* interstitial H in non-crystalline In-Hf oxide of metal ratio In:Hf = 5:1, O-In2Hf2 sites, averaged: DFT-r2SCAN (remark: a learned potential made the glass; not checked against measurements) energy referenced to the average over O sites, charge +1 0.02 eV
* hydrogen interstitial (H_i) in a-In-W-Zn-O with In:W:Zn = 3:1:2, O-In2Zn1 sites, averaged: DFT-r2SCAN (remark: a learned potential made the glass; not checked against measurements) energy referenced to the average over O sites, charge +1 -0.33 eV